First-principles data

CrPd14Ga in P4/mmm, neutral Pd vacancy (site 1 of 5), 32-atom cell; DFT-r2SCAN; average DOS within approximately ±0.4 eV of the Fermi level 1.137 states/eV per atom; near-EF spin polarization 23.82 %; largest local spin magnetic moment μ_spin 3.431 Bohr magnetons
Ba2RhAgN in P4/mmm; AM05; average DOS within approximately ±0.4 eV of the Fermi level 0.414 states/eV per atom